Computed values

MnSnN2 in I-42d / TASK (remark: not the ground state) / magnetic moment 1.25 μB per atom
MgZrAg in P6_3/mmc / LDA / formation energy -0.13 eV per atom